crystal	space group	case	method	remark	result
Ta(110) (clean surface)	-	Ta atom (in Cl3Ta; bonded to 3 Cl, and to 4 Ta of the surface) of reacted TaCl5 (split into Cl3Ta (on Ta) and 2 × Cl (on Ta)), adsorbate coverage of 0.81 per nm²	r²SCAN ΔSCF on r²SCAN+rVV10 geometries	not checked against measurements; other products may be lower; less sure for a transition metal in a compound	core-level Ta 4f7/2 binding-energy shift (relative to Ta bonded to 5 Cl in gaseous TaCl5, after adding the adsorbate-free surface's work function) -6.07 eV; initial-state part of the Ta 4f7/2 shift (relative to Ta bonded to 5 Cl in gaseous TaCl5, after adding the adsorbate-free surface's work function) -2.75 eV; final-state (screening) part of the Ta 4f7/2 shift (relative to Ta bonded to 5 Cl in gaseous TaCl5, after adding the adsorbate-free surface's work function) -3.32 eV
H2(ads) → 2 H(ads) on Si-terminated NiSi2(111), Si precoverage 15.6 nm⁻²	-	slab cell with a surface area of 1.15 nm²	harmonic transition-state theory on optB88-vdW//rev-vdW-DF2	the same calculation in rev-vdW-DF2 missed its lab check on clean surfaces' barriers	log10 of the forward rate constant in s⁻¹ (200 °C) -0.6; log10 of the forward rate constant in s⁻¹ (300 °C) 1.0; log10 of the forward rate constant in s⁻¹ (400 °C) 2.2; log10 of the backward rate constant in s⁻¹ (300 °C, per site at unit coverages) 2.6; log10 of the reaction probability per collision from the gas (300 °C) -9.8
amorphous SiO2 with 1.4 free OH per nm²	-	reaction Si* + 2 Al(CH3)3(g) → [2 Al in Si's place, with 2 CH3 adsorbed]* + Si(CH3)4(g) at a top Si atom (originally bonded to 4 O), 1.45 nm² cell	rev-vdW-DF2//r²SCAN+rVV10	not checked against measurements; a state may be metastable; another Si also takes a fifth neighbour, which the equation doesn't show; one patch of a glass that a learned potential made; the site is in a strained three-membered ring; the surface is metastable, as it has a lower form	reaction energy of the conversion -4.69 eV
β-phase Si3N4 (0001) surface with areal densities of 6.0 NH2/nm² and 6.0 NH/nm²	-	band of the Mo-N stretch of N bonded to Mo and Si (mixed with the Si-N stretch of N bonded to Mo and Si; twist of NH2 bonded to two Si; one mode per cell) at the reacting site before the step N-MoF5* + NH3 → N-MoF4(NH2)* + HF (earlier: MoF6 binds at N-H and loses F as HF; one surface proton had also moved), 1.5 nm² per periodic cell	rev-vdW-DF2	not checked against measurements	infrared intensity (per cell, field normal to the surface) 220 km/mol
clean Si(100)-p(2×2) with buckled dimers	-	one impact of a neutral 25 eV H atom, normal incidence, impact parameter 1.79 Å to a topmost Si and 0.84 Å to a second Si 1.4 Å below the top, T = 0 K	DFT (r2SCAN)	not checked against measurements; the pseudopotentials make the closest collision's repulsion too low; a longer run might end differently; one trajectory, not a mean; too near zero to tell its sign	lasting energy change (of the relaxed slab and whatever left it, at rest, over the untouched slab and the free projectile) 0.19 eV
amorphous Ga-Zn-O with Ga:Zn = 2:1	-	O atom (bonded to 1 Ga and 2 Zn; 3.52 Å from the defect) at an O vacancy with one H 3.0 Å away (charge -1; as H on metal; the missing O was bonded to 2 Ga and 2 Zn; the metals nearest to the vacant site are Ga at 1.1 Å, Ga at 1.7 Å, Zn at 2.5 Å, Ga at 3.2 Å and Zn at 3.4 Å)	DFT (r2SCAN)	not checked against measurements; a learned potential made the glass; metals trap two of the electrons; includes a lasting rearrangement of the glass; without the cell's charged background, about 0.2 eV higher per unit of positive charge; with the core hole its sign may differ	initial-state O 1s binding-energy shift (relative to its element's mean in the defect-free film) 0.20 eV; initial-state O 1s binding-energy shift (relative to the same atom without the defect) 0.20 eV
Ru(0001) (clean)	-	band of the skeletal bend at W bonded to five F and three Ru (mixed with the Ru-F stretch of F bonded to Ru and W; the higher in wavenumber of 2 such; one mode per cell) at the reacting site after the step WF6 → WF5* + F*, 1.0 nm² per periodic cell	r²SCAN+rVV10	the product may have lower forms	share of the named motion in the band 46 %
MgO	-	Co_Mg center, charge +1, atom: Mg with 6 O at 2.08 to 2.25 Å, 4.2 Å from the defect	PBEsol ΔSCF on r²SCAN geometries	such values missed their lab check, which had only other elements; the ground state's spin is unsure; the frozen core may make Mg's shifts 10 to 20% too large	core-level Mg 2p binding-energy shift (relative to the perfect crystal) 0.46 eV
GaN	-	(Li_Ga–Li_i) defect complex, charge 0, spin 1/2, about Cs symmetry, nucleus: N with 3 Ga at 1.94 to 1.97 Å and 1 Li at 1.96 Å, with the most spin	r²SCAN on HSE06 geometries	-	quadrupole coupling eQVzz/h of ¹⁴N 3.02 MHz; net spin on the atom (in its Voronoi cell) 0.623 electrons
α-Al2O3	No. 167	Ir_Al center, charge +2, spin 1, about C1 symmetry, nucleus: Al with 6 O at 1.81 to 2.04 Å, 2.89 Å from the atom with the most spin	PBEsol on HSE06 geometries	-	quadrupole coupling eQVzz/h of ²⁷Al -3.38 MHz; net spin on the atom (in its Voronoi cell) 0.006 electrons
cubic OsAl	No. 221	tin diffusing by the vacancy mechanism, replacing aluminum, with an aluminum-site vacancy as its partner	RPBE on r²SCAN geometries	the same calculation in r2SCAN missed its lab check; an upper bound	activation energy of diffusion at a fixed vacancy concentration 3.33 eV
(100)-oriented Si0.5Ge0.5 with a 2×1 surface whose dimer atoms each carry one F	-	etch step (*Ge)(*Si)(*SiF)GeF + F2(g) → (*Ge)(*Si)GeF2 + *SiF2 (F2 breaking the Ge-Si dimer bond), initial d(Ge–F) = 1.75 Å, d(Ge–Si) = 2.40 and 2.47 Å, d(Ge–Ge) = 2.44 Å at the reacting Ge, cleaved bond 2.47 Å, cell area 1.22 nm²	r²SCAN+rVV10	one random arrangement of the alloy	zero-point correction to the reaction energy (from the separated reactants to the product) 0.06 eV
AlN	-	Ag_Al center, N↑ − N↓ equivalent to 3 μB at q = +1 and 2 μB at q = 0	DFT (r2SCAN)	-	mass-weighted displacement ΔQ between the charge states (+1/0) 1.12 amu^½ Å; largest displacement of an atom between the charge states (+1/0) 0.07 Å
Au at the Σ3 (112)[1-10] symmetric tilt grain boundary of bcc Mo	-	areal solute density 1/0.73 nm⁻²	DFT (PBEsol)	only its sign in r2SCAN was checked against measurements	Rice-Wang change in the work of separation per solute atom (negative if embrittling) (solute at its most stable site on either fracture surface) -1.43 eV
P21/c monoclinic phase of HfO2 with Y dopants on 3.12% of cation sites and P co-dopants on 3.12%	-	fully relaxed, single Hf30YPO64 SQS	r²SCAN+rVV10	not checked against measurements	shortest edge of the pseudocubic cell 5.116 Å; middle edge of the pseudocubic cell 5.157 Å; longest edge of the pseudocubic cell 5.337 Å
amorphous GeO2 with one added Ir atom	-	electron chemical potential at midgap	HSE06 on r²SCAN geometries	not checked against measurements; a learned potential made the glass	most stable charge state 1 e